Compound  Space group  Case  Theory  Theoretical Eg (direct) [eV]
TcSrO₃  C2/m  (100)-oriented surface, 6.1 Å thick film  r²SCAN  0.887
ordered Mg₀.₄Zn₀.₆S₀.₂Te₀.₈  R3m  (11-20)-oriented surface, 6.4 Å thick film  HSEsol  2.793